When CaCo3Cu5 [P6/mmm] is calculated with r²SCAN, the density is 7.09 g/cm³, the energy above competing phases is 187 meV/atom, the cohesive energy is 3.86 eV/atom and the states at Fermi level is 0.50 per eV per atom.
When ZnAlPO [P1, No. 1] is calculated with r2SCAN+rVV10, the density is 3.79 g/cm³, the energy above competing phases is 98 meV/atom and the cohesive energy is 4.49 eV/atom.
We ran r²SCAN on SrPdSi [P213] and found that its density is 5.31 g/cm³, its energy above competing phases is -59 meV/atom, its cohesive energy is 4.33 eV/atom and its states at Fermi level is 0.20 per eV per atom.
When CoNi7 [Fm-3m, No. 225] is calculated with r²SCAN, the density is 9.23 g/cm³, the energy above competing phases is 11 meV/atom, the cohesive energy is 4.66 eV/atom and the states at Fermi level is 1.00 per eV per atom.
As measured, CuS2 (pyrite type, Pa-3) has a density of 4.24 g/cm³. When CuS2 [Pnma] is calculated with r2SCAN+rVV10, the density is 4.27 g/cm³, the energy above competing phases is 35 meV/atom, the cohesive energy is 3.61 eV/atom and the states at Fermi level is 0.42 per eV per atom.
When CdTi2S4 [Fd-3m] is calculated with r²SCAN, the density is 3.90 g/cm³, the energy above competing phases is 57 meV/atom, the cohesive energy is 4.53 eV/atom and the states at Fermi level is 0.62 per eV per atom.
When W2As3 [C2/m, No. 12] (nonmagnetic calculation) is calculated with r2SCAN+rVV10, the density is 11.21 g/cm³, the cohesive energy is 5.25 eV/atom and the states at Fermi level is 0.201 per eV per atom.
When ZrMo2N4 [Pmmn, No. 59] is calculated with r²SCAN, the density is 7.11 g/cm³, the energy above competing phases is -165 meV/atom and the cohesive energy is 6.30 eV/atom.
We ran r2SCAN+rVV10 on Cd2Ga3P3Se2 [Cmc21] and found that its density is 4.95 g/cm³, its energy above competing phases is 34 meV/atom and its cohesive energy is 3.34 eV/atom.
When TlGeSe3 [Cc, No. 9] is calculated with r²SCAN, the density is 5.66 g/cm³, the energy above competing phases is 5 meV/atom and the cohesive energy is 3.08 eV/atom.
When Mn3CSb [R-3m, No. 166] is calculated with r²SCAN, the density is 7.15 g/cm³, the cohesive energy is 4.06 eV/atom and the states at Fermi level is 0.496 per eV per atom.
Measurements on Mo3S4 (R-3) find a density of 5.2 g/cm³ (X-ray density from lattice parameters). We ran r²SCAN on Chevrel-phase Mo3S4 and found that its density is 5.11 g/cm³, its energy above competing phases is 51 meV/atom, its cohesive energy is 4.89 eV/atom and its states at Fermi level is 0.58 per eV per atom.
When Th3Fe14Be [P-62m] is calculated with r²SCAN, the density is 9.08 g/cm³, the energy above competing phases is 51 meV/atom, the cohesive energy is 4.80 eV/atom and the states at Fermi level is 0.68 per eV per atom.
Measurements on HgGa2S4 (I-4) find a density of 5 g/cm³ (defect chalcopyrite). We ran r²SCAN on defect chalcopyrite HgGa2S4 and found that its density is 4.87 g/cm³, its energy above competing phases is -27 meV/atom and its cohesive energy is 3.22 eV/atom.
We ran r2SCAN+rVV10 on Rb2SnO2S [Cmcm, No. 63] and found that its density is 4.46 g/cm³, its energy above competing phases is -28 meV/atom and its cohesive energy is 3.98 eV/atom.
When YMgFe2 [P6_3/mmc, No. 194] is calculated with r²SCAN, the density is 4.84 g/cm³, the energy above competing phases is 356 meV/atom, the cohesive energy is 3.49 eV/atom and the states at Fermi level is 0.76 per eV per atom.
When LaThC [P3m1, No. 156] is calculated with r2SCAN+rVV10, the density is 8.21 g/cm³, the cohesive energy is 6.33 eV/atom and the states at Fermi level is 0.683 per eV per atom.
We ran r²SCAN on Mo4Fe3Si5 [Amm2, No. 38] and found that its density is 7.77 g/cm³, its energy above competing phases is 68 meV/atom, its cohesive energy is 5.29 eV/atom and its states at Fermi level is 0.54 per eV per atom.
In experiments on ZrTiO4 (orthorhombic, Pbcn), the density is 5.15 g/cm³ (theoretical density from unit cell). We ran r²SCAN on ZrTiO4 [C2/m, No. 12] and found that its density is 4.21 g/cm³, its energy above competing phases is 44 meV/atom and its cohesive energy is 7.11 eV/atom.
We ran r2SCAN+rVV10 on PAt3O4 [P4/n, No. 85] and found that its density is 6.34 g/cm³, its energy above competing phases is -65 meV/atom and its states at Fermi level is 0.11 per eV per atom.
When MnCoIrSi [C2, No. 5] is calculated with r²SCAN, the density is 11.03 g/cm³, the energy above competing phases is 226 meV/atom, the cohesive energy is 5.28 eV/atom and the states at Fermi level is 0.49 per eV per atom.
We ran r²SCAN on Nb4Si3 [C2/c] and found that its density is 6.75 g/cm³, its energy above competing phases is 187 meV/atom, its cohesive energy is 6.19 eV/atom and its states at Fermi level is 0.47 per eV per atom.
We ran r²SCAN on Sr2InAlO5 [Ima2, No. 46] and found that its density is 5.17 g/cm³, its energy above competing phases is 12 meV/atom and its cohesive energy is 5.47 eV/atom.
We ran r²SCAN on NaAgCuAuS2 [P4/nmm, No. 129] and found that its density is 6.64 g/cm³, its energy above competing phases is 146 meV/atom, its cohesive energy is 3.22 eV/atom and its states at Fermi level is 0.51 per eV per atom.